Calculated properties

wittichenite BiCu₃S₃ by r²SCAN+D4 (remark: the highest polar mode's) -> Γ-point TO mode frequency 355 cm⁻¹
spinel ZnFe₂O₄ (Fd3̄m) by PBE+D3 (remark: the highest polar mode's) -> Γ-point TO mode frequency 480 cm⁻¹
rutile RuO₂ by PBE0 (remark: the highest polar mode's) -> Γ-point TO mode frequency 641 cm⁻¹
B1 YbTe by r²SCAN -> Γ-point TO mode frequency 116 cm⁻¹ [expt.: zone-centre TO phonon = 98 cm⁻¹ (IR)]
hetaerolite (ZnMn₂O₄) by r²SCAN+D4 (remark: the highest polar mode's) -> Γ-point TO mode frequency 609 cm⁻¹
zinc-blende InP (F4̄3m) by LDA -> Γ-point TO mode frequency 304 cm⁻¹ [expt.: zone-centre TO phonon = 37 meV (zincblende)]
cubic ZnTe by revPBE+D3 -> Γ-point TO mode frequency 187 cm⁻¹ [expt.: zone-centre TO phonon = 22.3 meV (300 K)]
schafarzikite (FeSb₂O₄) by B3LYP (remark: the highest polar mode's) -> Γ-point TO mode frequency 685 cm⁻¹
Sc3CrO6 (R-3) by HSE06+D3 (remark: the highest polar mode's) -> Γ-point TO mode frequency 661 cm⁻¹
rock-salt NaBr by MS2 -> Γ-point TO mode frequency 140 cm⁻¹ [expt.: zone-centre TO phonon = 16.8 meV, or 136 cm⁻¹ (300 K)]
honeycomb Li₂IrO₃ by B3LYP (remark: the highest polar mode's) -> Γ-point TO mode frequency 679 cm⁻¹
zinc-blende HgSe (F4̄3m) by PBE0 -> Γ-point TO mode frequency 118 cm⁻¹ [expt.: zone-centre TO phonon = 130 cm⁻¹]
chalcostibite CuSbS2 (Pnma) by LDA (remark: the highest polar mode's) -> Γ-point TO mode frequency 354 cm⁻¹
monoclinic Ga₂S₃ by revPBE+D3 (remark: the highest polar mode's) -> Γ-point TO mode frequency 396 cm⁻¹ [expt.: Ga2S3 (γ, F-43m): zone-centre TO phonon = 9.45 THz (298 K, infrared reflectivity)]
2H-SnS2 (P-3m1) by r²SCAN (remark: the highest polar mode's) -> Γ-point TO mode frequency 345 cm⁻¹
zincochromite (ZnCr₂O₄) by PBEsol+U, on the crystal relaxed again in that (remark: the highest polar mode's) -> Γ-point TO mode frequency 606 cm⁻¹